Cu (space group Fm-3m), Co-Ti pair (Co on Cu's site and Ti on Cu's site), 108-site supercell; PBEsol on rescaled r2SCAN geometries (remark: the same calculation in r2SCAN missed its lab check on indium's pairs in Cu and Ag; the functionals find different magnetic states); binding energy of the lowest-energy configuration found (positive = attractive) 0.461 eV
Ru (space group P63/mmc), Cu_Ru + O_i defect complex, separated by 3.10 Å, 2 host atoms adjacent to both, 4 Ru around O, 96-site supercell; DFT-r2SCAN (remark: not checked against measurements; the interaction reaches far, so further shells and periodic images may matter); pair binding energy (positive when binding is favorable) 0.139 eV
one Y atom on a free-standing 1H-MoTe2 sheet with an isolated Mo vacancy; rev-vdW-DF2 on r2SCAN+rVV10 geometries (remark: the same calculation in r2SCAN+rVV10 missed its lab check); E_ads at the most favorable site, referenced to the isolated atom, positive for binding 8.43 eV; ΔETS for atom permeation, referenced to the gas-phase atom -3.90 eV; energy at the most stable site relative to an adatom on the pristine sheet -6.55 eV; energy relative to an adatom on the pristine sheet at the transition state for passing through -2.02 eV
one Zr adatom on free-standing monolayer h-BN with a four-atom hole (one N and its three neighbours) whose 6 rim atoms each carry one H; r2SCAN+rVV10 (remark: this method missed its lab check); E_ads at the most favorable site, referenced to the isolated atom, positive for binding 1.08 eV; ΔETS for atom permeation, referenced to the gas-phase atom -0.02 eV; energy at the most stable site relative to bulk Zr 4.88 eV; transition-state energy for passing through the sheet, relative to bulk Zr 5.94 eV; energy at the most stable site relative to an adatom on the pristine sheet -0.07 eV; energy relative to an adatom on the pristine sheet at the transition state for passing through 0.99 eV